{"compound": "InAl2Fe2Mn", "space_group": "I4/mmm", "method": "LDA", "remark": "doubtful: it includes the strain energy of another functional's geometry", "energy of mixing from MnFe2Al3 and MnFe2In3 in the P4/mmm structure [meV/atom]": 42.27}